{"compound": "MnFeCo3Pt3", "space_group": "P4mm", "method": "PET-OMat-S (machine-learned potential)", "shear modulus (Hill average) [GPa]": 77.24, "Young's modulus (Hill average) [GPa]": 200.2, "elastic constant C11 [GPa]": 229.1, "elastic constant C12 [GPa]": 118.9, "elastic constant C13 [GPa]": 140.3, "elastic constant C33 [GPa]": 213.1}